{"compound": "Si(111), with one H on each top Si atom", "system": "band of the antisymmetric deformation of CH3 bonded to Si (6 modes per cell) at the reacting site after the step Si-H* + SiMe3(NMe2) → Si-SiMe3* + HNMe2, 1.2 nm² cell", "method": "r2SCAN+rVV10", "remark": "the product may have lower forms", "harmonic wavenumber of the band's lowest mode [cm-1]": 1429, "harmonic wavenumber of the band's highest mode [cm-1]": 1452}
{"compound": "Ge(110) with adsorbed H covering the rest of the surface", "system": "band of the rock of SiH3 bonded to Ge (2 modes per cell) at the reacting site after the step SiH4(g) → SiH3* + H* (at two bonded surface atoms (bare Ge and bare Ge)), 1.4 nm² cell", "method": "r2SCAN+rVV10", "remark": "the product may have lower forms", "harmonic wavenumber of the band's lowest mode [cm-1]": 503, "harmonic wavenumber of the band's highest mode [cm-1]": 511}
{"compound": "hydroxylated α-Al2O3(0001) slab bearing 15.3 bridging OH per square nanometer of surface", "system": "band of the bend of OH bonded to two Al (the highest in wavenumber of 3 such; 6 modes per cell) at the reacting site before the step O-H* + HfCl4 → O-HfCl3* + HCl, 1.4 nm² cell", "method": "r2SCAN+rVV10", "remark": "such values missed their lab check in r2SCAN+rVV10", "harmonic wavenumber of the band's lowest mode [cm-1]": 887, "harmonic wavenumber of the band's highest mode [cm-1]": 971, "harmonic wavenumber (as seen by a field normal to the surface) [cm-1]": 934, "harmonic wavenumber (as seen by a field parallel to the surface) [cm-1]": 921}
{"compound": "amorphous Si3N4 surface carrying 4.3 × 10¹⁴ NH2/cm² and 4.3 × 10¹⁴ NH/cm²", "system": "band of the rock of NH2 bonded to Si (the lower in wavenumber of 2 such; 4 modes per cell), 1.2 nm² cell", "method": "r2SCAN+rVV10", "remark": "such values missed their lab check in r2SCAN+rVV10; one small patch, and a learned potential made the glass", "harmonic wavenumber of the band's lowest mode [cm-1]": 862, "harmonic wavenumber of the band's highest mode [cm-1]": 891, "harmonic wavenumber (as seen by a field normal to the surface) [cm-1]": 867, "harmonic wavenumber (as seen by a field parallel to the surface) [cm-1]": 875}
{"compound": "a-SiO2 terminated by OH at an areal density of 4.1 nm⁻²", "system": "band of the rock of CH3 bonded to N (mixed with the rock of CH3 bonded to C; the lower in wavenumber of 2 such; 4 modes per cell) at the reacting site before the step O-H* + O-Hf(NEtMe)3* → (O)2Hf(NEtMe)2* + HNEtMe (earlier: Hf(NEtMe)4 binds at O-H and loses NEtMe as HNEtMe), 1.5 nm² cell", "method": "r2SCAN+rVV10", "remark": "such values missed their lab check in r2SCAN+rVV10; one small patch, and a learned potential made the glass", "harmonic wavenumber of the band's lowest mode [cm-1]": 1098, "harmonic wavenumber of the band's highest mode [cm-1]": 1133}
{"compound": "AlN(0001) surface with 75% of the surface Al sites terminated by NH2 and 25% by NH3", "system": "band of the antisymmetric N-H stretch of weakly hydrogen-bonded NH2 bonded to Al (6 modes per cell), 1.0 nm² cell", "method": "r2SCAN+rVV10", "remark": "the slab has an unscreened polarization field", "harmonic wavenumber of the band's lowest mode [cm-1]": 3576, "harmonic wavenumber of the band's highest mode [cm-1]": 3589}
{"compound": "Si0.5Ge0.5(100), with OH on each dimer's Si and H on its Ge, on alternate sides of the row", "system": "band of the bend of GeH bonded to three Si (mixed with the bend of GeH bonded to two Ge and Si; 2 modes per cell), 1.2 nm² cell", "method": "r2SCAN+rVV10", "remark": "one random arrangement of the alloy", "harmonic wavenumber of the band's lowest mode [cm-1]": 549, "harmonic wavenumber of the band's highest mode [cm-1]": 574}
{"compound": "GaN(0001), with OH on three in four of the top Ga atoms and H2O on the rest", "system": "band of the torsion of OH bonded to Ga (mixed with the Ga-O stretch of OH2 bonded to Ga; the 3rd highest in wavenumber of 4 such; 2 modes per cell), 1.0 nm² cell", "method": "r2SCAN+rVV10", "remark": "the slab has an unscreened polarization field", "harmonic wavenumber of the band's lowest mode [cm-1]": 455, "harmonic wavenumber of the band's highest mode [cm-1]": 469}